| Crystal | Space group | Method | Result |
|---|---|---|---|
| monoclinic Ir2 Ni2 W1 | C2/m, monoclinic | DFT-r2SCAN | heat of formation -0.13 eV atom⁻¹ |
| Ti3CuGa2 | Cmmm | DFT-r2SCAN | shear modulus 66.3 GPa; Young's modulus (Y) 169 GPa; Poisson coefficient 0.28; ρ 6.31 g/cm^3; inverse volume compressibility 126 GPa; AU 1.5 |
| Ag7ZnAl4 | C2/m | DFT-r2SCAN | shortest Ag–Zn distance 2.72 angstrom; shortest Ag–Al distance 2.74 angstrom |
| V3Cr2Ni | P4/mmm | DFT-r2SCAN | real part of the relative permittivity at 633 nm 9.8; imaginary part of the dielectric function at 633 nm 26 |
| hexagonal Nb1 Ni1 Zn1 | P6_3/mmc, hexagonal | DFT-r2SCAN | average Bader charge of Nb 0.86 e; average Bader charge of Ni -0.62 e; average Bader charge of Zn -0.23 e |
| tetragonal Ba1 Mg4 Sr5 | P4/mmm, tetragonal | DFT-r2SCAN | Js 0.004 T; P(EF) 4 % |
| Sr2Ag5Al5 | Amm2 | DFT-r2SCAN | shear modulus 35.3 GPa; Young's modulus (Y) 89.6 GPa; Poisson coefficient 0.27; ρ 5.55 g/cm^3; inverse volume compressibility 63.9 GPa; AU 0.26 |
| Ti(SeO3)2 | P21/c | DFT-HSE06 | calculated minimum direct energy gap 4.03 eV; calculated band gap in the presence of spin-orbit coupling 4.01 eV |